r2SCAN+rVV10 run on amorphous HfO2 with 6.7 OH per nm², reaction acetone → acetone* (bound by its C and its O), 1.19 nm² cell (remark: one patch of a glass that a learned potential made) finished: newly formed C-O bond length in the product = 1.56 angstrom, newly formed O-Hf bond length in the product = 2.05 angstrom
r2SCAN+rVV10 run on clean a-Al2O3 surface, reaction Ru(dmbd)(CO)3 → RuC9H10O3* (in which its C bonds to the surface's O; Ru(dmbd)(CO)3 = tricarbonyl(2,3-dimethylbutadiene)ruthenium), surface cell area 1.11 nm² (remark: one patch of a glass that a learned potential made) finished: newly formed C-O bond length in the product = 1.37 angstrom